DFT results

At the HSE level, InGa2BP4 (Pm, no. 6) shows an energy relative to the composition-weighted average of Ga3BP4 and In3BP4 in their Pmm2 forms of 24.79 meV/atom.